DFT results

With r²SCAN, we obtain for the (210) tetragonal Ag2GaBO4 surface in #82 an energy change upon CO adsorption on a metal or metalloid ion of -0.87 eV.

Calculations on the neutral V_In defect in orthorhombic Ba3In4Bi4 in #71 with r2SCAN+rVV10 yield a M_tot(with vacancy) − M_tot(pristine) of 0.00 Bohr magnetons.

With r²SCAN, we obtain for the (211) cubic NaPd3S4 surface in #223 a vacuum work function of 4.99 eV.

With RPBE, we obtain for the (10-11) Chevrel-phase YMo6Se8 surface (slab: large) an E_ads of OH (RPBE) of -0.801 eV.